Simulation summary

Q: What does PET-OMat-S (machine-learned potential) give for Y2C electride ([11-20]–[1-100] shear strain: +4.5%)?
A: The lowest optical phonon at the zone centre (negative if imaginary) is 128.6 cm⁻¹.

Task: estimate the DFT (LDA) result for YNi4Ga (Cmmm).
Answer: density of states within about 0.2 eV of the Fermi level 0.535 states/eV per atom

Q: What does MACE-MPA-0 (machine-learned potential) give for K2ZnSnSeTe3 (Cm)?
A: The formation energy is -0.6 eV per atom.

Q: What does DFT-PBEsol give for BaSrCd4N4 (C2/m) (remark: doubtful: it relaxed to a cell whose proportions differ from the given one's by over 8%)?
A: The volume is 17 Å³ per atom.